Compound; Symmetry; Theory; Result
Ni₃VTe₄; P4̄3m; r2SCAN meta-GGA; "unscreened free-electron (Drude) plasma energy 2.30 eV; lowest volume plasmon energy E_p 17.64 eV; solar absorptance α_s (opaque) 55 %; VLT (10 nm film) 42 %; mean ε2 over 800–2500 nm (interband only, no Drude term) 20"
Bi₆CoO₈(SO₄)₂; C2; HSE06 hybrid DFT; max. abs. magnetic moment per Co atom (within atomic spheres) 2.52 μB
La4SnSbSe2; P2/m; r2SCAN+rVV10; "average Bader volume per La atom 24.3 Å^3; average Bader volume per Sn atom 43.1 Å^3; average Bader volume per Sb atom 43.0 Å^3; average Bader volume per Se atom 35.3 Å^3"
K₅AgO₂Te; P4/mmm; r2SCAN+rVV10 shifted to the HSE06 gap; "n_⊥c (λ = 589 nm) 1.84; refractive index along the c axis at 589 nm 1.97"